DFT results

With PBEsol, we obtain for an ultrathin sheet of WSe$_{2}$ an average in-plane Young's modulus of the sheet of 120.4 N/m.
With LDA, we obtain for Ag$_{3}$Co$_{3}$Fe$_{2}$ (#99) (uniaxially strained by +1.5% along [001]) an average DOS within approximately ±0.2 eV of the Fermi level of 0.791 states/eV per atom, a maximum site-projected spin moment of 2.733 μ_B, an E(ε) − E(0) of 0.700 meV per atom and a uniaxial stress (+ tensile, − compressive) of 1.331 GPa.
Calculations on Mo$_{2}$ZrHfO$_{8}$ (#21) with PBE yield a ΔE$_{f}$ of -2.57 eV/atom.
Calculations on cubic ZrN ((110) biaxial strain, ε$_{∥}$ = +4.5%, ε$_{⊥}$ = 0) with r2SCAN yield a calculated band gap of 0.00 eV. When unstrained ZrN (NaCl type, Fm-3m) is measured, the band gap is 0 eV (a metal, no gap).